Simulation summary

bare Mo(110), O atom (bonded to C, and to 2 Mo of the surface; one of 2 alike) of intact adsorbed Cr(CO)6, coverage 0.89 per nm² by r2SCAN ΔSCF on r2SCAN+rVV10 geometries (remark: not checked against measurements) => O 1s BE shift (after adding the work function of the surface without adsorbates, reference: O attached to C in Cr(CO)₆ vapor) -4.00 eV, O 1s BE shift, initial-state part (adsorbate-free surface WF added, reference: O bonded to C in gas-phase Cr(CO)₆) -0.85 eV, O 1s BE shift due to final-state effects, referenced to O bound to C in Cr(CO)₆ vapor (WF of the adsorbate-free surface added to the BE) -3.15 eV
alpha-Al2O3 in R-3c, C on O's site next to C on O's site, charge 0, spin 1, about C1 symmetry, nucleus: Al with 5 O at 1.86 to 2.02 Å and 1 C at 2.05 Å, 2.95 Å from the atom with the most spin by PBEsol on HSE06 geometries (remark: the isotropic part lacks core polarization) => isotropic ²⁷Al HFCC 95.9 MHz, ²⁷Al anisotropic hyperfine constant b (A∥ = a + 2b) 6.09 MHz
Al(CH₃)₃* → Al(CH₃)₂* + CH₃* on Rh(211) with 7.5 CH₃/nm² preadsorbed, 1.07 nm² cell by r2SCAN+rVV10//rev-vdW-DF2 (remark: the same calculation in rev-vdW-DF2 missed its lab check on clean surfaces' barriers; an adsorbed state may be short-lived; it may split as it lands; the layer rearranges into a higher form than its reference, and a lower one may exist; the slab's lower magnetic state isn't used) => barrier height from the adsorbed reactant to the transition state 0.69 eV
a-InGaZnO (In:Ga:Zn = 10:1:1), O atom (bonded to 3 In and 1 Zn; 3.49 Å from the defect) at interstitial H (charge +1; as a hydroxyl; nearest metals Zn at 2.5 Å, In at 2.8 Å, In at 2.9 Å, In at 2.9 Å and In at 3.0 Å) by r²SCAN (remark: such values missed their lab check; a learned potential made the glass) => ¹⁷O quadrupolar coupling constant C_Q 3.28 MHz, asymmetry parameter η of the electric field gradient tensor 0.71
single adatom of W on Cu(100) with one quarter of its top-layer sites taken by Ge by r2SCAN+rVV10 (remark: this method missed its lab check on metal adatoms; functionals disagree on its spin; the added element's arrangement is assumed; one such structure, met by chance) => adsorption energy of the atom from vacuum, after it has incorporated into or reconstructed the surface -5.879 eV
amorphous SiO₂ with 4.1 OH/nm², band of the N-C stretch of CH3 bonded to N (mixed with the C-C stretch of CH3 bonded to C; one mode per cell) at the reacting site after the step (O)2Hf(NEtMe)2* + H2O → (O)2Hf(NEtMe)(OH)* + HNEtMe (earlier: Hf(NEtMe)4 binds at O-H and loses NEtMe as HNEtMe, then the grafted group loses NEtMe as HNEtMe to another O-H), 1.5 nm² cell by rev-vdW-DF2 (remark: such values missed their lab check in r2SCAN+rVV10; one small patch, and a learned potential made the glass; the product may have lower forms) => harmonic normal-mode frequency 976 cm-1
a-InGaZnO (In:Ga:Zn = 1:4:1), In atom (bonded to 6 O; 3.44 Å from the defect) at an O vacancy holding one H (charge -1; as H on metal; the missing O was bonded to 3 Ga; nearest metals Ga at 1.7 Å, Ga at 1.7 Å, Ga at 1.7 Å, Ga at 3.5 Å and Ga at 3.7 Å) by r²SCAN (remark: such values missed their lab check, which had only other elements; a learned potential made the glass; metals trap two of the electrons, and in HSE06 such forms are almost never as stable as charge +1) => ¹¹⁵In quadrupole coupling C_Q (eQV_zz/h) 199 MHz, asymmetry parameter η of the electric field gradient tensor 0.62
amorphous HfO₂ with 6.7 OH groups/nm², F atom (bonded to Ti, and to Hf of the surface) of intact adsorbed TiF4, coverage 0.84 per nm² by HSE06 ΔSCF on r2SCAN+rVV10 geometries (remark: not checked against measurements; one small patch, and a learned potential made the glass; partly dissociated, with a bond stretched by over 18%; a bond of the surface opens) => F 1s XPS chemical shift referenced to the F atom bonded to Ti in the free TiF₄ molecule -3.07 eV
the reaction Ir(EtCp)(chd)* → Ir(chd)* + (EtCp)* on Ir(211) precovered with 1.6 (EtCp) per nm², 1.82 nm² cell, chd: 1,3-cyclohexadiene by harmonic transition-state theory on r2SCAN+rVV10//rev-vdW-DF2 (remark: the same calculation in rev-vdW-DF2 missed its lab check on clean surfaces' barriers; an adsorbate's ring lies on the surface, and has nearly left its metal; the barrier may be far too high, as the path may not begin at the reactant's lowest pose; may be too fast, as any rise to the separated fragments isn't counted) => log10(kf/s⁻¹) at 200 °C 4.6, log10(kf/s⁻¹) at 300 °C 6.2, log10(kf/s⁻¹) at 400 °C 7.3
the reaction HCHO* → CH2* + O* on Ru(0001) precovered with 1.9 chd per nm², 1.59 nm² cell, chd: 1,3-cyclohexadiene by RPBE//rev-vdW-DF2 (remark: not checked against measurements) => reaction energy with each species adsorbed separately -0.92 eV
TiSi2 in Cmcm, Ar trapped at a vacancy of Si, the lowest of the inequivalent Si sites, Ar next to 4 Ti and 8 Si, including the vacancy's formation, Ar taken from Ar gas, removed Si referred to the pure element by r2SCAN+rVV10 on rescaled r2SCAN geometries (remark: not checked against measurements) => dissolution energy neglecting zero-point vibrations 6.83 eV, energy of dissolution (r2SCAN ZPVE included) 6.87 eV
GeSe₂ glass, reaction Ge-Se + HF → Ge-F + H-Se of one molecule with one Ge-Se bond, at one 2.41 Å bond picked as typical, with the attacked Ge bonded to 4 Se, and the leaving Se to 2 Ge at an angle of 103° to the bond by PBE0-D3(BJ) on r2SCAN+rVV10 geometries (remark: barely checked against measurements; a learned potential made the glass; probably about 0.2 eV too low, to judge by coupled cluster on molecules; a higher saddle may lie on the way) => transition-state energy above the molecule's lowest state beside the bond 1.42 eV
4H-SiC, defect pair of interstitial H and vanadium substituting for Si, 4H polytype, charge -1, spin 1/2, on the hexagonal site of Si, about Cs symmetry, nucleus: Si with 4 C at 1.85 to 1.89 Å, 3.09 Å from the atom with the most spin, mean of 2 alike by DD-PBE0 on HSE06 geometries (remark: a mean over unlike nuclei or directions; the isotropic part lacks core polarization) => isotropic hyperfine interaction with the ²⁹Si nucleus -17.0 MHz, anisotropic ²⁹Si hyperfine constant b (A∥ = a + 2b) -1.14 MHz
monoclinic ZrO2 in P21/c, Cl on O's site next to interstitial O, charge -2, spin 1/2, on the O site with 3 Zr at a mean 2.09 Å, about C1 symmetry, nucleus: O with 4 Zr at 2.12 to 2.28 Å, 2.12 Å from the atom with the most spin by HSE => isotropic part of the ¹⁷O hyperfine tensor 1.17 MHz, anisotropic ¹⁷O hyperfine coupling constant b (A∥ = a + 2b) -6.26 MHz, ¹⁷O CQ -0.42 MHz, ηQ 0.58, integrated spin magnetization in the atom's Voronoi volume 0.065 electrons, atomic p spin population ρp (PAW sphere) 0.015 electrons
β-Ga2O3 in C2/m, Al on Ga's site next to Fe on Ga's site, charge 0, spin 5/2, on the Ga site with 6 O at a mean 2.00 Å and the Ga site with 6 O at a mean 2.00 Å, about C1 symmetry, nucleus: O with 2 Ga at 1.87 to 2.01 Å, 1 Al at 2.00 Å and 1 Fe at 2.13 Å, 2.13 Å from the atom with the most spin by PBEsol on HSE06 geometries => isotropic part of the ¹⁷O hyperfine tensor -9.59 MHz, anisotropic ¹⁷O hyperfine coupling constant b (A∥ = a + 2b) -2.70 MHz, ¹⁷O CQ -2.67 MHz, integrated spin magnetization in the atom's Voronoi volume 0.088 electrons
amorphous Si₃N₄ terminated with 4.3 F atoms and 4.3 NH groups per nm², etch step (*N)2(*NH)SiF + HF(g) + H2O(g) → (*N)(*NH)SiF2 + *NH + H2O(g) (HF breaking the Si-N back bond (to *N), with H2O as the proton's relay), at the Si that starts bonded to F at 1.59, N at 1.69, N at 1.80 and N at 1.84 Å, whose 1.80 Å bond breaks, 1.16 nm² cell by r2SCAN+rVV10 (remark: one patch of a glass that a learned potential made; one site of one small amorphous model; the surface is metastable, as it has a lower form) => partial atomic charge (Hirshfeld) of the reacting Si in the transition structure 0.54 e, partial atomic charge (Hirshfeld) of the reacting F in the transition structure -0.20 e, partial atomic charge (Hirshfeld) of the reacting O in the transition structure -0.10 e
ordered Hf₀.₅Zr₀.₅O₂ in Pc, #7, W_{Hf}–C_{O} complex, polar orthorhombic phase, Hf and Zr in alternate (001) planes, charge +1, spin 1/2, on the O site with 2 Hf and 1 Zr at a mean 2.11 Å, about C1 symmetry, nucleus: C with 1 W at 1.85 Å, 1 Hf at 2.36 Å and 1 Zr at 2.36 Å, part of the defect and with the most spin by HSE (remark: this charge is never the stable one) => ¹³C hyperfine tensor eigenvalue with the smallest absolute value -12.8 MHz, A(¹³C) principal value (second largest in magnitude) -14.6 MHz, largest-magnitude principal value of the ¹³C hyperfine tensor 118 MHz, core spin-polarisation contribution to the ¹³C Fermi contact term -50.7 MHz
pristine (101̄0) face of GaN, ordered monolayer of the sulfonic acid C4H10O3S (R-SO3H → RSO3* + H*, R = butyl, H* on a surface anion), 4.06 molecules per nm², 2 per cell by BEEF-vdW on rev-vdW-DF2 geometries (remark: not checked against measurements) => reaction energy per molecule relative to the uncoated surface and gas-phase molecules (negative = favorable) -3.48 eV
Y₂O₃ (bixbyite), (111) surface, no adsorbates, reaction Y(dmae)* + Hdmae(g) → Y(dmae)2* + H* (on O) (dmae = 2-dimethylaminoethoxide) at a top Y atom (originally bonded to 5 O), 1.94 nm² cell by rev-vdW-DF2//r2SCAN+rVV10 (remark: not checked against measurements; a state may be metastable) => ΔE of ligand uptake -1.89 eV
Cu₂O(111) (clean surface), etch step *Cu + *OH + HBr(g) → *Cu-Br + H2O(g) (HBr turning OH into H2O; once the site has reacted with 1 HBr), 1.24 nm² cell by RPBE//r2SCAN+rVV10 (remark: not checked against measurements; a barrierless path may exist; a higher saddle may lie on the way; the saddle covers only a later part of the step; the saddle covers only part of the step; the surface is metastable, as it has a lower form) => backward barrier from the surface-bound products 1.35 eV
third intermediate in the aqueous oxidation of the In-P bond of In(OH)2(H2O)-PH2 (a cluster model of InP) by H2O2, 1 further explicit water, etchant at 1 mol/L, multistep oxidation; at this point: with the bond whole and a new group other than water on the metal after the oxidant has split by ωB97M-V/SMD//B3LYP-D4 => Wiberg bond index of the In–P bond to the leaving group 0.57, IAO charge on the central In atom 1.44 e, q_IAO(leaving P) 0.76 e
freestanding HfO₂ membrane with (101) faces and 6 cation layers, derived from the tetragonal P42/nmc polymorph, indexed on a 3.6 × 3.6 × 5.2 Å cell, with 2 H2O taken up on each face, doped with 2 Gd for Hf and 1 O vacancy per 45 Å² cell, dopants in the middle layers by r2SCAN on r2SCAN+rVV10 geometries (remark: not checked against measurements; the doped film is only metastable; sensitive to the arrangement of H; its sign can depend on which middle layer the dopants took) => change with doping in E_vac(high) − E_vac(low), with high and low denoting the faces as ranked before doping 0.84 eV
reaction Zr(cyclo[C(CH3)CHCCHCH])(MeCp)* → Zr(MeCp)* + cyclo[C(CH3)CHCCHCH]* on Al-terminated D023-ZrAl3(110) by r2SCAN+rVV10//rev-vdW-DF2 (remark: the same calculation in rev-vdW-DF2 missed its lab check; an adsorbate's ring lies on the surface, and has nearly left its metal; the saddle has no imaginary mode on a rigid slab; the barrier may be too low, as DFT didn't follow the whole path; DFT didn't follow the whole path) => barrier height from the adsorbed reactant to the transition state 1.28 eV
the aqueous cleavage of the Si-Cl bond of Si(SiH3)3-Cl (a cluster model of silicon after a halogen's etch) by F⁻, 1 further explicit water, etchant at 1 mol/L, associative path by DLPNO-CCSD(T)/CBS//B3LYP-D4 plus ωB97M-V/SMD solvation (remark: this method missed its lab check; rough, as its top isn't a saddle; with so few waters the barrier may be far off) => Gibbs free energy barrier at 25 °C (largest rise from the reactants or any preceding minimum) 26.8 kJ/mol, log10 of the reaction rate per bond in 1/s from the Eyring equation at 25 °C with 1 M etchant 8.1